Task: estimate the harmonic transition-state theory on RPBE//rev-vdW-DF2 result for the surface reaction AlH(CH3)2I* → AlH(CH3)2* + I* on the Al-terminated γ-TiAl(110) surface (remark: an adsorbate has partly split; only an estimate, as no saddle converged).
Answer: lg(k_fwd/s⁻¹) at 200 °C 10.3, lg(k_fwd/s⁻¹) at 300 °C 10.7 and lg(k_fwd/s⁻¹) at 400 °C 10.9

Task: estimate the harmonic transition-state theory on r2SCAN+rVV10//rev-vdW-DF2 result for the reaction CHC(C)O* + O* → CC(C)O* + OH* on Mo(111) (remark: the same calculation in rev-vdW-DF2 missed its lab check on barriers).
Answer: log10 of the forward rate coefficient in s⁻¹ per surface site at 200 °C, for unit coverages of the reactants -7.1, log10 of the forward rate coefficient in s⁻¹ per surface site at 300 °C, for unit coverages of the reactants -3.5, log10 of the forward rate coefficient in s⁻¹ per surface site at 400 °C, for unit coverages of the reactants -1.0 and log10(k_rev/s⁻¹) at 300 °C, per site at unit coverages 4.5

Task: estimate the harmonic transition-state theory on r2SCAN+rVV10//rev-vdW-DF2 result for cleavage of Rh(C2H4)2* into Rh(C2H4)* and C2H4* on MnP-type RhSi(011) terminated by Si (axis convention b < a < c) (remark: the same calculation in rev-vdW-DF2 missed its lab check on barriers).
Answer: lg(k_fwd/s⁻¹) at 200 °C 3.8, lg(k_fwd/s⁻¹) at 300 °C 5.6, lg(k_fwd/s⁻¹) at 400 °C 6.8 and log10(k_rev/s⁻¹) at 300 °C, per site at unit coverages 5.7

Q: What does harmonic transition-state theory on r2SCAN+rVV10//rev-vdW-DF2 give for the dissociation of adsorbed O2 into 2 O adatoms on Rh(111) at an acetylacetonate coverage of 1.3 nm⁻² (1.57 nm² cell, acac: acetylacetonate) (remark: the same calculation in rev-vdW-DF2 missed its lab check on clean surfaces' barriers; the slab's lower magnetic state isn't used)?
A: The lg(k_fwd/s⁻¹) at 200 °C is 11.8, the lg(k_fwd/s⁻¹) at 300 °C is 12.1, the lg(k_fwd/s⁻¹) at 400 °C is 12.2 and the log10(k_rev/s⁻¹) at 300 °C, per site at unit coverages is -12.3.

Task: estimate the harmonic transition-state theory on r2SCAN+rVV10//rev-vdW-DF2 result for Me-amd* + H2O* → HMe-amd* + OH* on the Cu(111) surface (HMe-amd: N,N'-dimethylacetamidine, Me-amd: N,N'-dimethylacetamidinate) (remark: the same calculation in rev-vdW-DF2 missed its lab check on barriers).
Answer: log10 of the forward rate coefficient in s⁻¹ per surface site at 200 °C, for unit coverages of the reactants 10.9, log10 of the forward rate coefficient in s⁻¹ per surface site at 300 °C, for unit coverages of the reactants 10.8, log10 of the forward rate coefficient in s⁻¹ per surface site at 400 °C, for unit coverages of the reactants 10.7 and log10(k_rev/s⁻¹) at 300 °C, per site at unit coverages 11.5

Q: What does harmonic transition-state theory on r2SCAN+rVV10//rev-vdW-DF2 give for SiF2* dissociation to SiF* + F* over the Ru/Si-terminated CsCl-type RuSi(110) slab (remark: the same calculation in rev-vdW-DF2 missed its lab check on barriers; no saddle, and the path may rise further)?
A: The lg(k_fwd/s⁻¹) at 200 °C is 2.5, the lg(k_fwd/s⁻¹) at 300 °C is 4.3, the lg(k_fwd/s⁻¹) at 400 °C is 5.5, the log10(k_rev/s⁻¹) at 300 °C, per site at unit coverages is 11.7 and the log10 of the reaction probability per gas-surface collision at 300 °C is 0.0.

Task: estimate the harmonic transition-state theory on r2SCAN+rVV10//rev-vdW-DF2 result for the bond scission of adsorbed SiCl3 that gives SiCl2* and Cl* on iridium (111) (remark: the same calculation in rev-vdW-DF2 missed its lab check on barriers).
Answer: lg(k_fwd/s⁻¹) at 200 °C 9.0, lg(k_fwd/s⁻¹) at 300 °C 9.6, lg(k_fwd/s⁻¹) at 400 °C 10.0 and log10(k_rev/s⁻¹) at 300 °C, per site at unit coverages 4.3

Q: What does harmonic transition-state theory on r2SCAN+rVV10//rev-vdW-DF2 give for the reaction Hf(N(CH3)2)2(NH2)* → Hf(N(CH3)2)2(NH)* + H* on Hf/N-terminated HfN(100) (remark: the same calculation in rev-vdW-DF2 missed its lab check on barriers; the program warned about an electronic state; the barrier may be too low, as DFT didn't follow the whole path)?
A: The lg(k_fwd/s⁻¹) at 200 °C is 5.4, the lg(k_fwd/s⁻¹) at 300 °C is 6.7, the lg(k_fwd/s⁻¹) at 400 °C is 7.6 and the log10(k_rev/s⁻¹) at 300 °C, per site at unit coverages is -2.1.

Q: What does harmonic transition-state theory on RPBE//rev-vdW-DF2 give for the reaction AlH3F* → AlH3* + F* on Al/Ir-terminated IrAl(110)?
A: The lg(k_fwd/s⁻¹) at 200 °C is -1.1, the lg(k_fwd/s⁻¹) at 300 °C is 1.4 and the lg(k_fwd/s⁻¹) at 400 °C is 3.1.

Q: What does harmonic transition-state theory on optB88-vdW//rev-vdW-DF2 give for the reaction Ti(NH2)(Cp)* → Ti(NH2)* + (Cp)* on N/Ti-terminated TiN(100) (remark: the same calculation in rev-vdW-DF2 missed its lab check on barriers)?
A: The lg(k_fwd/s⁻¹) at 200 °C is -8.3, the lg(k_fwd/s⁻¹) at 300 °C is -4.5, the lg(k_fwd/s⁻¹) at 400 °C is -1.8 and the log10(k_rev/s⁻¹) at 300 °C, per site at unit coverages is 11.4.

Task: estimate the harmonic transition-state theory on r2SCAN+rVV10//rev-vdW-DF2 result for dissociation of adsorbed WO2F into WO2* and F* on Si-terminated t-WSi2(112) (tetragonal) (remark: the same calculation in rev-vdW-DF2 missed its lab check on barriers).
Answer: lg(k_fwd/s⁻¹) at 200 °C 5.7, lg(k_fwd/s⁻¹) at 300 °C 6.9 and lg(k_fwd/s⁻¹) at 400 °C 7.7

Task: estimate the harmonic transition-state theory on r2SCAN+rVV10//rev-vdW-DF2 result for Al–H bond cleavage in AlH(N(CH3)3)* to form Al(N(CH3)3)* and H* on Ru(0001) (remark: the same calculation in rev-vdW-DF2 missed its lab check on barriers).
Answer: lg(k_fwd/s⁻¹) at 200 °C 12.8, lg(k_fwd/s⁻¹) at 300 °C 13.0, lg(k_fwd/s⁻¹) at 400 °C 13.1 and log10(k_rev/s⁻¹) at 300 °C, per site at unit coverages 12.4

Q: What does harmonic transition-state theory on optB88-vdW//rev-vdW-DF2 give for the elementary step CHC* → CH* + C* on NbSi2(10-12) with Si termination (remark: the same calculation in rev-vdW-DF2 missed its lab check on barriers)?
A: The lg(k_fwd/s⁻¹) at 200 °C is 1.3, the lg(k_fwd/s⁻¹) at 300 °C is 3.4, the lg(k_fwd/s⁻¹) at 400 °C is 4.9 and the log10(k_rev/s⁻¹) at 300 °C, per site at unit coverages is 5.8.

Q: What does harmonic transition-state theory on r2SCAN+rVV10//rev-vdW-DF2 give for the reaction Sc(Cp)* → Sc* + (Cp)* on Al/Sc-terminated Al3Sc(111) (remark: the same calculation in rev-vdW-DF2 missed its lab check on barriers; a much lower path may exist; DFT didn't follow the whole path)?
A: The lg(k_fwd/s⁻¹) at 200 °C is -11.0, the lg(k_fwd/s⁻¹) at 300 °C is -6.8, the lg(k_fwd/s⁻¹) at 400 °C is -3.9 and the log10(k_rev/s⁻¹) at 300 °C, per site at unit coverages is 5.9.

Task: estimate the harmonic transition-state theory on r2SCAN+rVV10//rev-vdW-DF2 result for the reaction MoO2(NH)Br2* + H* → MoO2(NH)Br* + HBr* on Mo/N-terminated β-Mo2N(001) (remark: the same calculation in rev-vdW-DF2 missed its lab check on barriers; close to its periodic image, so may depend on the cell's size; only an estimate, as no saddle converged).
Answer: log10 of the forward rate coefficient in s⁻¹ per surface site at 200 °C, for unit coverages of the reactants -4.1, log10 of the forward rate coefficient in s⁻¹ per surface site at 300 °C, for unit coverages of the reactants -0.9 and log10 of the forward rate coefficient in s⁻¹ per surface site at 400 °C, for unit coverages of the reactants 1.3

Q: What does harmonic transition-state theory on optB88-vdW//rev-vdW-DF2 give for the reaction NH2* → NH* + H* on Ni/Si-terminated NiSi(111) (remark: the same calculation in rev-vdW-DF2 missed its lab check on barriers)?
A: The lg(k_fwd/s⁻¹) at 200 °C is 3.3, the lg(k_fwd/s⁻¹) at 300 °C is 4.7, the lg(k_fwd/s⁻¹) at 400 °C is 5.7 and the log10(k_rev/s⁻¹) at 300 °C, per site at unit coverages is 3.2.

Task: estimate the harmonic transition-state theory on RPBE//rev-vdW-DF2 result for SiHN(CH3)2* → SiN(CH3)2* + H* on the Si-terminated C54-TiSi2(111) surface.
Answer: lg(k_fwd/s⁻¹) at 200 °C 6.9, lg(k_fwd/s⁻¹) at 300 °C 7.9, lg(k_fwd/s⁻¹) at 400 °C 8.7 and log10(k_rev/s⁻¹) at 300 °C, per site at unit coverages 10.6

Q: What does harmonic transition-state theory on optB88-vdW//rev-vdW-DF2 give for the elementary step CH3F* → CH3* + F* on Si-terminated MoSi2(10-11) (hexagonal phase) (remark: the same calculation in rev-vdW-DF2 missed its lab check on barriers)?
A: The lg(k_fwd/s⁻¹) at 200 °C is 5.3, the lg(k_fwd/s⁻¹) at 300 °C is 6.5, the lg(k_fwd/s⁻¹) at 400 °C is 7.4, the log10(k_rev/s⁻¹) at 300 °C, per site at unit coverages is -10.7 and the log10 of the reaction probability per gas-surface collision at 300 °C is -5.3.

Task: estimate the harmonic transition-state theory on rev-vdW-DF2 result for loss of one H atom from adsorbed N(CH3)2 to the surface, forming CH3NCH2* and H*, on Al-terminated Al3Ta(110) (remark: this method missed its lab check on barriers).
Answer: lg(k_fwd/s⁻¹) at 200 °C -0.1, lg(k_fwd/s⁻¹) at 300 °C 2.3, lg(k_fwd/s⁻¹) at 400 °C 4.0 and log10(k_rev/s⁻¹) at 300 °C, per site at unit coverages 9.9

Task: estimate the harmonic transition-state theory on RPBE//rev-vdW-DF2 result for the loss of the Cl ligand (Al(acac)Cl* → Al(acac)* + Cl*) over Al/Co-terminated CoAl(110) (acac: acetylacetonate) (remark: the program warned about an electronic state).
Answer: lg(k_fwd/s⁻¹) at 200 °C 13.0, lg(k_fwd/s⁻¹) at 300 °C 13.1 and lg(k_fwd/s⁻¹) at 400 °C 13.1

Q: What does harmonic transition-state theory on r2SCAN+rVV10//rev-vdW-DF2 give for the cleavage of adsorbed TaNF2 into adsorbed TaF2 and one N adatom on the N-terminated (10-11) face of epsilon-TaN (remark: the same calculation in rev-vdW-DF2 missed its lab check on barriers; the saddle has no imaginary mode on a rigid slab)?
A: The lg(k_fwd/s⁻¹) at 200 °C is -3.0, the lg(k_fwd/s⁻¹) at 300 °C is -0.2, the lg(k_fwd/s⁻¹) at 400 °C is 1.8 and the log10(k_rev/s⁻¹) at 300 °C, per site at unit coverages is 8.3.

Q: What does harmonic transition-state theory on r2SCAN+rVV10//rev-vdW-DF2 give for loss of one I atom from adsorbed AlFI3 to the surface, forming AlFI2* and I*, on Al-terminated Al3Ti(110) (remark: the same calculation in rev-vdW-DF2 missed its lab check on barriers)?
A: The lg(k_fwd/s⁻¹) at 200 °C is 6.3, the lg(k_fwd/s⁻¹) at 300 °C is 7.4, the lg(k_fwd/s⁻¹) at 400 °C is 8.2 and the log10(k_rev/s⁻¹) at 300 °C, per site at unit coverages is -0.8.

Task: estimate the harmonic transition-state theory on r2SCAN+rVV10//rev-vdW-DF2 result for the bond-breaking step that turns adsorbed CH2C into adsorbed CHC plus hydrogen adatom on Co/Si-terminated CoSi(100) (remark: the same calculation in rev-vdW-DF2 missed its lab check on barriers; the slab's lower magnetic state isn't used).
Answer: lg(k_fwd/s⁻¹) at 200 °C 5.3, lg(k_fwd/s⁻¹) at 300 °C 6.6, lg(k_fwd/s⁻¹) at 400 °C 7.6 and log10(k_rev/s⁻¹) at 300 °C, per site at unit coverages 10.5

Task: estimate the harmonic transition-state theory on rev-vdW-DF2 result for the surface reaction Al(C2H5)3F_ads → Al(C2H5)2F_ads + C2H5_ads at the Al/Rh-terminated (110) surface of RhAl (remark: this method missed its lab check on barriers; a bond is so stretched that an adsorbate may be little more than its pieces).
Answer: lg(k_fwd/s⁻¹) at 200 °C 12.0, lg(k_fwd/s⁻¹) at 300 °C 12.3 and lg(k_fwd/s⁻¹) at 400 °C 12.4